chromium silicon tritelluride in R$\bar{3}$, isolated sheet, 1 layer by DFT (LDA) -> m$_{e}$* 0.61 m₀